When FeO6Pd3 (space group Cmmm) is calculated with r²SCAN+U, the energy above hull is 23 meV/atom and the density is 7.10 g/cm³.

When AlCa3Mg2 (space group P4/mmm) is calculated with DFT (r2SCAN), the colour CIELAB (L*) is 82, the colour CIELAB (a*) is -3, the colour CIELAB (b*) is 5 and the colour CIELAB (C*) is 5.

When FeNiPt (space group Cc) is calculated with DFT (r2SCAN), the states at the Fermi level is 0.68 per eV per atom.

We ran DFT (r2SCAN) on MnRuSi2Y (space group I-4m2) and found that its interband ε2 (0.5 eV) is 17, its interband ε2 (0.75 eV) is 20, its interband ε2 (1 eV) is 21, its interband ε2 (1.25 eV) is 30, its interband ε2 (1.5 eV) is 24 and its interband ε2 (2 eV) is 21.